Calculated properties

amorphous In-Zn mixed oxide with a molar In-to-Zn ratio of 5:1, In atom (bonded to 5 O; 3.53 Å from the defect) at interstitial H (charge -1; as H on metal; nearest metals In at 1.8 Å, In at 1.9 Å, Zn at 2.2 Å, Zn at 3.5 Å and In at 3.5 Å)
functional: r²SCAN
remark: not checked against measurements; a learned potential made the glass; usually not the lowest form at this charge; without the cell's charged background, about 0.2 eV higher per unit of positive charge; with the core hole its sign may differ
initial-state In 1s core-level binding energy shift relative to the In average in the defect-free film: 0.13 eV
initial-state ΔBE(In 1s) vs. the same atom without the defect: 0.02 eV

amorphous 1:1:2 indium-gallium-zinc oxide, In atom (bonded to 6 O; 3.93 Å from the defect) at an O vacancy (charge 0; the missing O was bonded to 1 Ga and 2 Zn; nearest metals Zn at 1.6 Å, Ga at 1.6 Å, Zn at 2.1 Å, Zn at 3.3 Å and Ga at 3.3 Å)
functional: r²SCAN
remark: not checked against measurements; a learned potential made the glass; includes a lasting rearrangement of the glass; with the core hole its sign may differ
initial-state In 1s core-level binding energy shift relative to the In average in the defect-free film: -0.22 eV
initial-state ΔBE(In 1s) vs. the same atom without the defect: -0.03 eV

amorphous In-Ga-Zn oxide (In:Ga:Zn = 5:1:3), In atom (bonded to 5 O; to 6 O without the defect; 3.12 Å from the defect) at interstitial H (charge -1; as a hydroxyl; nearest metals In at 2.5 Å, In at 2.6 Å, In at 2.6 Å, Ga at 2.7 Å and Zn at 3.0 Å)
functional: r²SCAN
remark: not checked against measurements; a learned potential made the glass; it may ionize in a larger cell; metals trap two of the electrons, and in HSE06 such forms are almost never as stable as charge +1; without the cell's charged background, about 0.2 eV higher per unit of positive charge; with the core hole its sign may differ
initial-state In 1s core-level binding energy shift relative to the In average in the defect-free film: -0.10 eV
initial-state ΔBE(In 1s) vs. the same atom without the defect: 0.35 eV

In2O3 (amorphous), In atom (bonded to 5 O; 3.90 Å from the defect) at interstitial H (charge -1; as H on metal; nearest metals In at 1.9 Å, In at 2.0 Å, In at 2.9 Å, In at 3.3 Å and In at 3.4 Å)
functional: r²SCAN
remark: not checked against measurements; a learned potential made the glass; the structure isn't a minimum in HSE06; usually not the lowest form at this charge; without the cell's charged background, about 0.2 eV higher per unit of positive charge; with the core hole its sign may differ
initial-state In 1s core-level binding energy shift relative to the In average in the defect-free film: 0.09 eV
initial-state ΔBE(In 1s) vs. the same atom without the defect: -0.17 eV

amorphous In-Ga mixed oxide with a molar In-to-Ga ratio of 2:1, In atom (bonded to 5 O; to 4 O without the defect; 3.59 Å from the defect) at an O vacancy holding two H (charge +2; as one H on metal and a hydroxyl; the missing O was bonded to 1 In and 2 Ga; nearest metals Ga at 1.8 Å, Ga at 2.0 Å, In at 2.6 Å, In at 3.3 Å and In at 3.3 Å)
functional: r²SCAN
remark: not checked against measurements; a learned potential made the glass; includes a lasting rearrangement of the glass; without the cell's charged background, about 0.2 eV higher per unit of positive charge; with the core hole its sign may differ
initial-state In 1s core-level binding energy shift relative to the In average in the defect-free film: 0.48 eV
initial-state ΔBE(In 1s) vs. the same atom without the defect: 0.29 eV

amorphous 3:1:1 indium-gallium-zinc oxide, In atom (bonded to 5 O; 3.74 Å from the defect) at interstitial H (charge +1; as a hydroxyl; nearest metals In at 2.5 Å, Ga at 2.6 Å, Zn at 2.6 Å, In at 2.6 Å and In at 2.7 Å)
functional: r²SCAN
remark: not checked against measurements; a learned potential made the glass; without the cell's charged background, about 0.2 eV higher per unit of positive charge; with the core hole its sign may differ
initial-state In 1s core-level binding energy shift relative to the In average in the defect-free film: 0.47 eV
initial-state ΔBE(In 1s) vs. the same atom without the defect: 0.01 eV

amorphous In-Ga oxide (In:Ga = 1:1), In atom (bonded to 5 O; to 6 O without the defect; 2.62 Å from the defect) at an O vacancy holding one H (charge -1; as H on metal; the missing O was bonded to 3 In and 1 Ga; nearest metals Ga at 1.9 Å, In at 2.4 Å, In at 2.6 Å, In at 2.7 Å and In at 3.1 Å)
functional: r²SCAN
remark: not checked against measurements; a learned potential made the glass; it may ionize in a larger cell; metals trap two of the electrons, and in HSE06 such forms are almost never as stable as charge +1; includes a lasting rearrangement of the glass; without the cell's charged background, about 0.2 eV higher per unit of positive charge; with the core hole its sign may differ
initial-state In 1s core-level binding energy shift relative to the In average in the defect-free film: -0.17 eV
initial-state ΔBE(In 1s) vs. the same atom without the defect: -0.19 eV

amorphous 5:1:6 indium-gallium-zinc oxide, In atom (bonded to 4 O; 2.57 Å from the defect) at an O vacancy (charge +2; the missing O was bonded to 2 In and 2 Zn; nearest metals Zn at 2.2 Å, In at 2.2 Å, Zn at 2.6 Å, In at 2.6 Å and Ga at 3.3 Å)
functional: r²SCAN
remark: not checked against measurements; a learned potential made the glass; without the cell's charged background, about 0.2 eV higher per unit of positive charge; with the core hole its sign may differ
initial-state In 1s core-level binding energy shift relative to the In average in the defect-free film: 0.26 eV
initial-state ΔBE(In 1s) vs. the same atom without the defect: 0.35 eV

amorphous In-Ga-Zn oxide (In:Ga:Zn = 2:3:1), In atom (bonded to 5 O; 3.96 Å from the defect) at interstitial H (charge -1; as a hydroxyl; nearest metals In at 2.3 Å, Ga at 2.5 Å, Ga at 2.6 Å, Ga at 2.7 Å and Zn at 3.0 Å)
functional: r²SCAN
remark: not checked against measurements; a learned potential made the glass; metals trap two of the electrons, and in HSE06 such forms are almost never as stable as charge +1; includes a lasting rearrangement of the glass; without the cell's charged background, about 0.2 eV higher per unit of positive charge; with the core hole its sign may differ
initial-state In 1s core-level binding energy shift relative to the In average in the defect-free film: 0.45 eV
initial-state ΔBE(In 1s) vs. the same atom without the defect: 0.06 eV

amorphous 1:4:1 indium-gallium-zinc oxide, In atom (bonded to 5 O; 3.74 Å from the defect) at interstitial H (charge -1; as H on metal; nearest metals Ga at 1.6 Å, Zn at 2.4 Å, Ga at 2.8 Å, Zn at 2.9 Å and Ga at 3.0 Å)
functional: r²SCAN
remark: not checked against measurements; a learned potential made the glass; usually not the lowest form at this charge; without the cell's charged background, about 0.2 eV higher per unit of positive charge; with the core hole its sign may differ
initial-state In 1s core-level binding energy shift relative to the In average in the defect-free film: 0.18 eV
initial-state ΔBE(In 1s) vs. the same atom without the defect: -0.05 eV

amorphous In-Zn oxide (In:Zn = 2:1), In atom (bonded to 6 O; to 5 O without the defect; 2.61 Å from the defect) at interstitial H (charge +1; as a hydroxyl; nearest metals In at 2.6 Å, In at 2.7 Å, In at 3.0 Å, In at 3.1 Å and In at 3.1 Å)
functional: r²SCAN
remark: not checked against measurements; a learned potential made the glass; includes a lasting rearrangement of the glass; without the cell's charged background, about 0.2 eV higher per unit of positive charge; with the core hole its sign may differ
initial-state In 1s core-level binding energy shift relative to the In average in the defect-free film: 0.20 eV
initial-state ΔBE(In 1s) vs. the same atom without the defect: -0.25 eV

amorphous In-Ga mixed oxide with a molar In-to-Ga ratio of 3:1, In atom (neighbours O at 2.10, 2.13, 2.14, 2.22 and 2.24 Å; H at 1.97 Å; nearest metal In at 3.15 Å; 1.97 Å from the defect) at an O vacancy holding one H (charge +1; as H on metal; the missing O was bonded to 3 In; nearest metals In at 2.2 Å, In at 2.5 Å, In at 2.6 Å, In at 2.8 Å and Ga at 3.0 Å)
functional: r²SCAN
remark: not checked against measurements; a learned potential made the glass; without the cell's charged background, about 0.2 eV higher per unit of positive charge; with the core hole its sign may differ
initial-state In 1s core-level binding energy shift relative to the In average in the defect-free film: -0.08 eV
initial-state ΔBE(In 1s) vs. the same atom without the defect: 0.25 eV

amorphous 2:1:2 indium-gallium-zinc oxide, In atom (bonded to 6 O; to 7 O without the defect; 3.72 Å from the defect) at interstitial H (charge +1; as a hydroxyl; nearest metals Zn at 2.5 Å, Zn at 2.6 Å, In at 2.8 Å, In at 2.8 Å and In at 3.2 Å)
functional: r²SCAN
remark: not checked against measurements; a learned potential made the glass; includes a lasting rearrangement of the glass; without the cell's charged background, about 0.2 eV higher per unit of positive charge; with the core hole its sign may differ
initial-state In 1s core-level binding energy shift relative to the In average in the defect-free film: 0.35 eV
initial-state ΔBE(In 1s) vs. the same atom without the defect: 0.41 eV

amorphous phase of InGaZnO4 (3 K/ps quench), In atom (bonded to 5 O; 2.90 Å from the defect) at an O vacancy (charge +2; the missing O was bonded to 1 Ga and 2 Zn; nearest metals Zn at 2.1 Å, Ga at 2.1 Å, Zn at 2.9 Å, In at 2.9 Å and Ga at 3.1 Å)
functional: r²SCAN
remark: not checked against measurements; a learned potential made the glass; includes a lasting rearrangement of the glass; without the cell's charged background, about 0.2 eV higher per unit of positive charge; with the core hole its sign may differ
initial-state In 1s core-level binding energy shift relative to the In average in the defect-free film: -0.24 eV
initial-state ΔBE(In 1s) vs. the same atom without the defect: -0.28 eV

amorphous In-Ga-Zn oxide (In:Ga:Zn = 2:1:3), In atom (bonded to 6 O; to 5 O without the defect; 2.94 Å from the defect) at interstitial H (charge -1; as a hydroxyl; nearest metals Zn at 2.5 Å, Ga at 2.7 Å, Zn at 2.7 Å, In at 2.9 Å and In at 2.9 Å)
functional: r²SCAN
remark: not checked against measurements; a learned potential made the glass; it may ionize in a larger cell; metals trap two of the electrons, and in HSE06 such forms are almost never as stable as charge +1; includes a lasting rearrangement of the glass; without the cell's charged background, about 0.2 eV higher per unit of positive charge; with the core hole its sign may differ
initial-state In 1s core-level binding energy shift relative to the In average in the defect-free film: -0.64 eV
initial-state ΔBE(In 1s) vs. the same atom without the defect: -0.80 eV

amorphous 3:2:1 indium-gallium-zinc oxide, In atom (bonded to 6 O; 2.56 Å from the defect) at interstitial H (charge +1; as a hydroxyl; nearest metals Ga at 2.5 Å, In at 2.6 Å, Ga at 2.6 Å, In at 2.7 Å and In at 2.8 Å)
functional: r²SCAN
remark: not checked against measurements; a learned potential made the glass; without the cell's charged background, about 0.2 eV higher per unit of positive charge; with the core hole its sign may differ
initial-state In 1s core-level binding energy shift relative to the In average in the defect-free film: -0.51 eV
initial-state ΔBE(In 1s) vs. the same atom without the defect: 0.17 eV